With HSE06, we obtain for an adatom of K on free-standing monolayer 2H-MoSe2 (remark: such sites, shapes and spins missed their lab check) an elevation of the potassium atom above the sheet's outer plane of atoms with charge 0 of 2.58 Å and a Q_B(K) at q = 0 of 0.89 e.